DFT results

When a Mo(Nb) center in WC-type NNb (1 out of 18) is calculated with DFT-PBEsol, the energy of substitution is 1.28 eV.
We ran DFT-HSE06 on a H(O) center (site 1 of 4) in Mg2O4Si [Cmc21, No. 36] (1 out of 24) and found that its energy of substitution is 7.22 eV.
When a Sb(Sn) center in Pb4S4SeSn [C2, No. 5] (1 out of 5) is calculated with DFT-PBEsol (remark: doubtful: it relaxed to a cell whose proportions differ from the given one's by over 8%), the energy of substitution is 0.83 eV.
When Ge substituting for Al in Ti6Al2N [P-3m1] (1 in 6) is calculated with BEEF-vdW (remark: doubtful: it includes the strain energy of another functional's geometry), the energy of substitution is -0.44 eV.
We ran rVV10 on a Cu(As) center (6-fold site) in As2Se3 [C2/m, No. 12] (1 out of 12) and found that its energy of substitution is 0.78 eV.
We ran DFT-PBEsol on a Cd(In) center in chalcopyrite AgInTe2 (1 out of 8) (remark: doubtful) and found that its energy of substitution is 0.27 eV.
When an Ag(Ir) center in CaIrPtSi2 [Cmme, No. 67] (1 out of 6) is calculated with MACE-MPA-0 (machine-learned potential), the energy of substitution is 2.07 eV.
We ran rVV10 on a Bi(Te) center (site 4 of 5) in Pt5S2Se3Te5 [P3m1, No. 156] (1 out of 15) and found that its energy of substitution is 0.02 eV.
We ran HSE06+D3(BJ) on Bi substituting for Te (next to 1 Mo and 2 Nb) in NbMo3Se6Te2 [P1] (1 in 4) (remark: doubtful: it includes the strain energy of another functional's geometry) and found that its energy of substitution is 0.76 eV.
When a Pt(Pd) center (next to 2 Co, 5 Ni and 5 Pd) in Co2Ni3Pd3 [Cm, No. 8] (1 out of 9) is calculated with DFT-HSE06, the energy of substitution is -0.25 eV.
When a Ga(Be) center (next to 10 Be, 1 Ni and 3 Zn) in Be6NiZn [R-3m, No. 166] (1 out of 24) is calculated with DFT (LDA) (remark: doubtful: it includes the strain energy of another functional's geometry), the energy of substitution is 0.84 eV.
We ran DFT-PBEsol on a Cr(Si) center in fluorite-type CoSi2 [Fm-3m, No. 225] (1 out of 16) and found that its energy of substitution is 0.86 eV.
We ran DFT-HSE06 on an Al(Zn) center in Mg2O3Zn [P42/mmc, No. 131] (1 out of 8) (remark: doubtful: it includes the strain energy of another functional's geometry) and found that its energy of substitution is -2.32 eV.
We ran DFT-PBEsol on Cd substituting for Cu (next to 4 Au, 4 Cu and 4 Zn) in Au2Cu3Zn3 [Pmmm] (1 in 12) and found that its energy of substitution is 0.26 eV.
We ran vdW-DF-cx on Rb incorporated on the K sublattice (site 1 of 2) in PbTa2K3O9 [P-3m1] (1 in 6) (remark: doubtful: it includes the strain energy of another functional's geometry) and found that its energy of substitution is 0.21 eV.
We ran rMS-RPBEl on Hg substituting for Ag in K2AuAgO4 [Pm] (1 in 4) (remark: doubtful: it includes the strain energy of another functional's geometry) and found that its energy of substitution is 0.46 eV.
We ran DFT-HSE06 on an As(C) center (site 2 of 2) in 4H-CSi (1 out of 36) (remark: doubtful: it includes the strain energy of another functional's geometry) and found that its energy of substitution is 4.70 eV.
We ran DFT-r2SCAN on a Hf(Ta) center in Ni5Ta [Cmmm, No. 65] (1 out of 6) (remark: doubtful: two programs disagree under PBEsol) and found that its energy of substitution is -0.32 eV.
We ran SevenNet-l3i5 (machine-learned potential) on a Li(Sn) center in Cd3Se4Sn [I-42m, No. 121] (1 out of 4) and found that its energy of substitution is -1.83 eV.
When a Gd(Y) center (next to 1 Bi, 2 P and 3 Te) in BiP2Te3Y6 [P-1, No. 2] (1 out of 18) is calculated with DFT-r2SCAN, the energy of substitution is 0.09 eV.
We ran DFT-HSE06 on Hf substituting for Sc (site 2 of 3) in Y2Sc3AlN6 [C2] (1 in 9) (remark: doubtful) and found that its energy of substitution is 0.06 eV.
When a Sr(Ba) center in Ba3Pt4Sn4 [I-42m, No. 121] (1 out of 9) is calculated with DFT-PBEsol, the energy of substitution is 0.02 eV.
We ran DFT-HSE06 on Al substituting for Zn in HgZnSe2 [P-4m2] (1 in 8) and found that its energy of substitution is 0.53 eV.
We ran PET-OMAD-S (machine-learned potential) on Sc substituting for Hf in HfTiCu3 [P4/nmm] (1 in 8) and found that its energy of substitution is -0.36 eV.